Calculated properties

| crystal | space group | functional | E$_{f}$ [eV/atom] |
|---|---|---|---|
| Ga4AlSb4As | I-4m2 | DFT (r2SCAN) | -0.26 |
| rhombohedral Ga$_{3}$Al$_{2}$P$_{2}$N$_{3}$ | R3m, #160 | DFT (PBEsol) | -0.44 |